First-principles data

BiInSe2 (R-3m, no. 166)
functional: PBEsol
bulk modulus: 42 GPa

CoNiAl2 (Fm-3m, no. 225)
functional: HSE06
bulk modulus: 152 GPa

Rh4CoNiAl6 (C2/m, no. 12)
functional: r2SCAN
bulk modulus: 203 GPa

Mo3IrN (Pm-3m, no. 221)
functional: PET-OMat-S (machine-learned potential)
bulk modulus: 294 GPa

CsTlCu2Br4 (I222, no. 23)
functional: r2SCAN
bulk modulus: 10 GPa

Mn2In3 (P4/m, no. 83)
functional: r2SCAN
remark: not the ground state
bulk modulus: 56 GPa

SrAuGa6 (P4/mmm)
functional: MACE-MPA-0 (machine-learned potential)
bulk modulus: 57 GPa

Nb2MnAu9 (P4/mmm)
functional: PET-OMat-S (machine-learned potential)
bulk modulus: 135 GPa

PNO (Cc, no. 9)
functional: MACE-MPA-0 (machine-learned potential)
bulk modulus: 48 GPa
experiment: PNO (cristobalite-type, I-42d): bulk modulus 80 GPa (298 K, rough Birch-Murnaghan fit to all P-V data, including above the 12-20 GPa transition, synchrotron X-ray diffraction compression)

La3PdNi2 (P4/mmm, no. 123)
functional: PBEsol
bulk modulus: 74 GPa

Co2AlGa2 (P-3m1)
functional: MACE-MPA-0 (machine-learned potential)
bulk modulus: 122 GPa

MgCdSe2 (P-4m2, no. 115)
functional: PBEsol+D3(BJ)
bulk modulus: 53 GPa

Y2SnC (P63/mmc, no. 194)
functional: PBEsol
bulk modulus: 84 GPa

ZnCd3Te4 (Pm-3m, no. 221)
functional: HSE06
bulk modulus: 54 GPa

VAg2 (Immm, no. 71)
functional: r2SCAN
remark: not the ground state; doubtful
bulk modulus: 143 GPa

TaPd7 (C2/m)
functional: GFN1-xTB (tight binding)
bulk modulus: 164 GPa